Computed values

Compound	Space group	Theory	ΔEf [eV atom⁻¹]
ScSiBi4	C2/m	r2SCAN+rVV10	-0.2
NpPd2Sb (neptunium palladium antimonide)	Cm	r2SCAN+rVV10	-0.7
CoPd2ZrO6	C2/c	r2SCAN+U	-1.7
Nb4P3N	R3m	r2SCAN+rVV10	-1.1